Simulation summary

Be3B2O6 in Cm
functional: r2SCAN
energy of formation: -2.73 eV/atom
experiment: Be3B2O6 (phase not stated): formation enthalpy = -3105 kJ/mol, or -2.926 eV/atom (298 K)

Mn₄ZrAs₂ in P4₂/mnm
functional: r2SCAN
energy of formation: -0.45 eV/atom

Lu12Pd7 in Im-3
functional: r2SCAN
energy of formation: -0.62 eV/atom

In₃Li₂ in P4/m
functional: r2SCAN
energy of formation: -0.28 eV/atom

CrGdSrO₄ in C2/m
functional: r2SCAN
energy of formation: -3.11 eV/atom

CdBi₂S₄ in Pnma
functional: r2SCAN+rVV10
energy of formation: -0.53 eV/atom

patronite vanadium tetrasulfide in C2/c
functional: r2SCAN+rVV10
energy of formation: -0.66 eV/atom

vanadium diantimonide in I4/mcm, spin-unpolarized
functional: r2SCAN
energy of formation: -0.06 eV/atom

RbInSe2 in C2/c
functional: HSEsol
energy of formation: -1.05 eV/atom

KAu3(CN)4 in R-3m
functional: r2SCAN
energy of formation: 0.13 eV/atom

Sr3Sc2O5Cl2 in I4/mmm
functional: r2SCAN0
energy of formation: -3.41 eV/atom

LiNi4ZnGe2 in R-3m
functional: r2SCAN
energy of formation: -0.28 eV/atom

Ir₄CoFeZr₂B₂ in P4/mbm
functional: r2SCAN
energy of formation: -0.72 eV/atom

Er5Rh2Zn2 in I4/mmm
functional: r2SCAN
energy of formation: -0.63 eV/atom

VNiS₂ in P2/c
functional: r2SCAN
energy of formation: -0.88 eV/atom

KSrCeBiO6 in F-43m
functional: r2SCAN
energy of formation: -2.36 eV/atom